| formula | space group | theory | average volume per atom [A^3/atom] |
|---|---|---|---|
| Sm5Th3Sb8 | R-3m | r2SCAN+rVV10 | 32 |